{"compound": "4H-silicon carbide", "system": "interstitial Ir, 4H polytype, charge +2, spin 1/2, about Cs symmetry, nucleus: Si with 4 C at 1.77 to 2.05 Å and 1 Ir at 2.20 Å, 2.2 Å from the atom with the most spin, mean of 2 alike", "method": "r2SCAN on HSE06 geometries", "remark": "this charge is never the stable one; sensitive to the k-mesh", "spin-up minus spin-down electron count in the atom's Voronoi cell [electrons]": 0.034}
{"compound": "zinc-blende gallium arsenide", "space_group": "No. 216", "system": "substitutional Pd on the Ga site, charge -1, spin 1, about C3v symmetry, nucleus: As with 4 Ga at 2.45 to 2.47 Å, 6.18 Å from the atom with the most spin, mean of 6 alike", "method": "HSE06", "remark": "the ground state is unsure; sensitive to the k-mesh", "spin-up minus spin-down electron count in the atom's Voronoi cell [electrons]": 0.030, "site-projected net spin of s character (PAW sphere) [electrons]": 0.002, "Np↑ − Np↓ in the atom's PAW sphere [electrons]": 0.017}
{"compound": "monoclinic hafnium oxide", "system": "defect pair of substitutional Zr on the Hf site and substitutional N on the O site, charge +2, spin 1/2, on the O site with 3 Hf at a mean 2.08 Å, about C1 symmetry, nucleus: Hf with 7 O at 2.03 to 2.26 Å, 3.1 Å from the atom with the most spin", "method": "DD-PBE0 on HSE06 geometries", "spin-up minus spin-down electron count in the atom's Voronoi cell [electrons]": 0.010}
{"compound": "zinc-blende gallium phosphide", "system": "substitutional Si on the P site, charge 0, spin 1/2, about Cs symmetry, nucleus: P with 4 Ga at 2.35 to 2.38 Å, 3.84 Å from the atom with the most spin", "method": "PBEsol on HSE06 geometries", "remark": "probably depends on the cell's size; sensitive to the k-mesh", "spin-up minus spin-down electron count in the atom's Voronoi cell [electrons]": 0.023}
{"compound": "diamond-cubic Ge", "space_group": "Fd-3m", "system": "interstitial Fe, at the measured lattice, charge +1, spin 3/2, about C3v symmetry, nucleus: Ge with 4 Ge at 2.45 to 2.52 Å and 1 Fe at 2.52 Å, 2.52 Å from the atom with the most spin, mean of 3 alike", "method": "DD-PBE0 on HSE06 geometries", "spin-up minus spin-down electron count in the atom's Voronoi cell [electrons]": 0.029}
{"compound": "α-gallium nitride", "system": "defect pair of substitutional P on the N site and substitutional Fe on the Ga site, charge +1, spin 2, about C3v symmetry, nucleus: Fe with 3 N at 1.91 Å and 1 P at 2.22 Å, part of the defect and with the most spin", "method": "r2SCAN on HSE06 geometries", "remark": "may be spin-contaminated", "spin-up minus spin-down electron count in the atom's Voronoi cell [electrons]": 3.394}
{"compound": "rutile tin dioxide", "space_group": "No. 136", "system": "substitutional Ir on the Sn site, charge +1, spin 1, about D2h symmetry, nucleus: Sn with 6 O at 2.06 to 2.07 Å, 4.77 Å from the atom with the most spin, mean of 4 alike", "method": "DD-PBE0 on HSE06 geometries", "spin-up minus spin-down electron count in the atom's Voronoi cell [electrons]": 0.000}
{"compound": "monoclinic zirconia", "space_group": "No. 14", "system": "defect pair of substitutional Hf on the Zr site and substitutional C on the O site, charge +3, spin 1/2, on the O site with 3 Zr at a mean 2.09 Å, about C1 symmetry, nucleus: Hf with 6 O at 2.03 to 2.30 Å and 1 C at 2.46 Å, part of the defect, 2.46 Å from the atom with the most spin", "method": "HSE06", "spin-up minus spin-down electron count in the atom's Voronoi cell [electrons]": 0.050, "site-projected net spin of s character (PAW sphere) [electrons]": 0.002, "Np↑ − Np↓ in the atom's PAW sphere [electrons]": 0.004, "Nd↑ − Nd↓ in the atom's PAW sphere [electrons]": 0.037}
{"compound": "zinc-blende SiGe", "space_group": "No. 216", "system": "substitutional Tc on the Si site, an ordered alloy, charge 0, spin 1/2, about D2d symmetry, nucleus: Si with 4 Ge at 2.40 Å, 7.85 Å from the atom with the most spin, mean of 8 alike", "method": "PBEsol on HSE06 geometries", "remark": "another electronic state than HSE06's; not a gapped ground state in this method", "spin-up minus spin-down electron count in the atom's Voronoi cell [electrons]": 0.003}
{"compound": "beta-silicon nitride", "system": "defect pair of antisite Si on the N sublattice and substitutional Hf on the Si site, charge 0, spin 1/2, on the N site with 3 Si at a mean 1.74 Å, about C1 symmetry, nucleus: Si with 3 N at 1.74 to 1.76 Å and 1 Si at 2.35 Å, 2.35 Å from the atom with the most spin", "method": "DD-PBE0 on HSE06 geometries", "spin-up minus spin-down electron count in the atom's Voronoi cell [electrons]": 0.014}
{"compound": "zinc-blende indium phosphide", "space_group": "No. 216", "system": "antisite In on the P sublattice, charge 0, spin 1, about C3v symmetry, nucleus: In with 4 P at 2.55 to 2.56 Å, 6.48 Å from the atom with the most spin, mean of 6 alike", "method": "DD-PBE0 on HSE06 geometries", "spin-up minus spin-down electron count in the atom's Voronoi cell [electrons]": 0.014}
{"compound": "cubic Y2O3", "space_group": "Ia-3", "system": "N on O's site next to a vacancy of Y, charge +1, spin 1/2, on the Y site with 6 O at a mean 2.28 Å, about C1 symmetry, nucleus: Y with 6 O at 2.22 to 2.43 Å, 3.62 Å from the atom with the most spin", "method": "PBEsol on HSE06 geometries", "spin-up minus spin-down electron count in the atom's Voronoi cell [electrons]": 0.005}
{"compound": "wurtzite aluminum nitride", "system": "defect pair of substitutional Ge on the Al site and substitutional Be on the Al site, charge +1, spin 1/2, about C1 symmetry, nucleus: Ge with 4 N at 1.87 to 1.88 Å, part of the defect, 3.75 Å from the atom with the most spin", "method": "PBEsol on HSE06 geometries", "spin-up minus spin-down electron count in the atom's Voronoi cell [electrons]": 0.000}
{"compound": "HfZrO4", "space_group": "Pc", "system": "Si on Hf's site next to interstitial O, polar orthorhombic phase, Hf and Zr in alternate (001) planes, charge +1, spin 1/2, about C1 symmetry, nucleus: Si with 6 O at 1.73 to 1.88 Å, part of the defect, 1.83 Å from the atom with the most spin", "method": "PBEsol on HSE06 geometries", "remark": "this charge is never the stable one", "spin-up minus spin-down electron count in the atom's Voronoi cell [electrons]": -0.004}
{"compound": "A-lanthanum oxide", "system": "substitutional Ti on the La site, charge +2, spin 1/2, about Cs symmetry, nucleus: Ti with 4 O at 1.82 to 1.84 Å, part of the defect, 3.32 Å from the atom with the most spin", "method": "PBEsol on HSE06 geometries", "spin-up minus spin-down electron count in the atom's Voronoi cell [electrons]": -0.005}
{"compound": "zircon-type hafnium silicate", "system": "defect pair of substitutional P on the Si site and substitutional P on the Si site, charge +1, spin 1/2, about C1 symmetry, nucleus: P with 4 O at 1.60 to 1.68 Å, part of the defect and with the most spin", "method": "r2SCAN on HSE06 geometries", "remark": "this charge is never the stable one", "spin-up minus spin-down electron count in the atom's Voronoi cell [electrons]": 0.478}
{"compound": "BN", "space_group": "F-43m", "system": "Si on B's site next to interstitial H, charge +1, spin 1/2, about C3v symmetry, nucleus: Si with 1 H at 1.63 Å and 4 N at 1.70 Å, part of the defect, 1.63 Å from the atom with the most spin", "method": "PBEsol on HSE06 geometries", "remark": "this charge is never the stable one", "spin-up minus spin-down electron count in the atom's Voronoi cell [electrons]": 0.037}
{"compound": "ZrSiO4", "space_group": "I41/amd", "system": "Al on Si's site next to P on Si's site, charge +1, spin 1/2, about Cs symmetry, nucleus: Al with 4 O at 1.71 to 1.81 Å, part of the defect, 1.81 Å from the atom with the most spin", "method": "r2SCAN on HSE06 geometries", "spin-up minus spin-down electron count in the atom's Voronoi cell [electrons]": -0.008}
{"compound": "C", "space_group": "Fd-3m", "system": "Ga on C's site, charge 0, spin 1/2, about C3v symmetry, nucleus: C with 3 C at 1.50 to 1.52 Å and 1 Ga at 1.78 Å, 2.92 Å from the atom with the most spin, mean of 3 alike", "method": "r2SCAN on HSE06 geometries", "spin-up minus spin-down electron count in the atom's Voronoi cell [electrons]": 0.031}
{"compound": "anatase titanium dioxide", "system": "substitutional Ni on the Ti site, charge +1, spin 1/2, about Cs symmetry, nucleus: Ti with 6 O at 1.81 to 2.17 Å, 2.17 Å from the atom with the most spin", "method": "r2SCAN on HSE06 geometries", "remark": "a lower, rearranged state exists", "spin-up minus spin-down electron count in the atom's Voronoi cell [electrons]": -0.016}
{"compound": "silicon-I", "system": "defect pair of interstitial vanadium and a substitutional Au atom, charge +1, spin 1/2, about C2v symmetry, nucleus: Si with 4 Si at 2.36 to 2.37 Å, 7.07 Å from the atom with the most spin, mean of 2 alike", "method": "DD-PBE0 on HSE06 geometries", "remark": "the ground state is unsure; may be spin-contaminated", "spin-up minus spin-down electron count in the atom's Voronoi cell [electrons]": -0.032}
{"compound": "theta-alumina", "space_group": "No. 12", "system": "defect pair of substitutional Hf on the Al site and substitutional Ga on the Al site, charge 0, spin 1/2, on the Al site with 4 O at a mean 1.77 Å and the Al site with 6 O at a mean 1.93 Å, about C1 symmetry, nucleus: Hf with 6 O at 2.02 to 2.25 Å, part of the defect and with the most spin", "method": "r2SCAN on HSE06 geometries", "remark": "this charge is never the stable one", "spin-up minus spin-down electron count in the atom's Voronoi cell [electrons]": 0.315}
{"compound": "bixbyite indium oxide", "space_group": "No. 206", "system": "substitutional Hg on the In site, charge 0, spin 1/2, on the In site with 6 O at a mean 2.19 Å, about C2 symmetry, nucleus: Hg with 4 O at 2.13 to 2.25 Å, part of the defect, 2.13 Å from the atom with the most spin", "method": "r2SCAN on HSE06 geometries", "spin-up minus spin-down electron count in the atom's Voronoi cell [electrons]": 0.209}